First-principles data

The recoil ejection of Ru from the surface of pristine ruthenium (10-10) surface (θ = 0° kick along the outward normal to Ru, 8.884 eV, anchored by 10 Ru-Ru bonds, 0.68 Å below the highest atom, 0.92 nm² cell, 0 K, single trajectory) was studied in r²SCAN molecular dynamics, where its outward normal displacement of Ru at t = 14.19 fs equals 0.57 angstrom, its outward normal displacement of Ru at t = 26.07 fs equals 1.02 angstrom, its outward normal displacement of Ru at t = 40.78 fs equals 1.56 angstrom, its outward normal displacement of Ru at t = 53.41 fs equals 2.01 angstrom, its outward normal displacement of Ru at t = 69.92 fs equals 2.54 angstrom and its outward normal displacement of Ru at t = 89.43 fs equals 3.07 angstrom.